Calculated properties

Formula  Space group  System  Functional  Remark  Result
rhombohedral alumina(11-20)  #160  7.5-Å-thick slab  r2SCAN  -  nearest-neighbor distance averaged over all atoms 1.787 angstrom; film thickness measured between the outermost atomic centers 7.179 angstrom; separation of the closest pair of atoms 1.696 angstrom
Cu2SO4  Fddd  sheet, 3 layers  r2SCAN+D3(BJ)  -  nearest-neighbor distance averaged over all atoms 1.595 angstrom; vertical distance between the top and bottom atoms 9.078 angstrom; average spacing between adjacent layers 3.634 angstrom
RbC8  P6/mmm  (10-10) surface, 12.9 Å film  PBE  -  nearest-neighbor distance averaged over all atoms 1.630 angstrom; film thickness measured between the outermost atomic centers 13.80 angstrom; separation of the closest pair of atoms 1.434 angstrom
Heusler AlMn2V(110)  -  4.1-Å-thick slab  PBEsol  doubtful  nearest-neighbor distance averaged over all atoms 2.369 angstrom; film thickness measured between the outermost atomic centers 2.719 angstrom; separation of the closest pair of atoms 2.319 angstrom